InMnSb2 in I-42d by r2SCAN -> average volume per atom 32.3 Å3/atom